crystal  symmetry  case  functional  magnetic moment [μB per atom]
Co$_3$Cu$_2$  Immm, orthorhombic  under uniaxial strain of -0.8% in the [100] direction  DFT (LDA)  0.86